We ran r2SCAN+rVV10 on H2O2 adsorbed on Ir(111), with a quarter layer of O in fcc hollows (2×2) (coverage 0.98 per nm², intact) (remark: at best metastable, as a reacted form is lower in r2SCAN+rVV10) and found that its length of the shortest adsorbate-to-surface O-Ir bond is 2.19 Å, its shortest H-bond donated by the adsorbate (O–H···O, H···acceptor distance) is 1.86 Å, its largest change in O–H bond distance upon adsorption is 0.015 Å and its largest O-O bond length change, adsorbed minus free molecule is 0.010 Å.
We ran optB88-vdW//rev-vdW-DF2 on the reaction Rh(EtCp)(chd)(g) + 69/2 H2O2(g) → Rh(s) + 13 CO2(g) + 43 H2O(g) (chd: 1,3-cyclohexadiene) (remark: this method missed its lab check, putting depositions too far uphill) and found that its electronic contribution to the reaction energy is -106.52 eV, its reaction Gibbs energy at 200 °C with all gaseous species at partial pressures of 1 bar is -120.55 eV, its reaction Gibbs energy at 300 °C with all gaseous species at partial pressures of 1 bar is -123.33 eV and its reaction Gibbs energy at 400 °C with all gaseous species at partial pressures of 1 bar is -126.02 eV.